Computed values

Formula  Symmetry  Method  Result
InGa<sub>2</sub>Al<sub>3</sub>PN<sub>5</sub>  Cm  DFT (PBEsol)  average bond length from P to its 4 closest atoms 2.217 angstrom; average bond length from N to its 4 closest atoms 2.008 angstrom
Ga5Sb2P2As  Pm  DFT (PBEsol)  average bond length from P to its 4 closest atoms 2.406 angstrom; average bond length from Sb to its 4 closest atoms 2.589 angstrom
BiSbP<sub>2</sub>O<sub>8</sub>  Pm  DFT (PBEsol)  average bond length from P to its 4 closest atoms 1.549 angstrom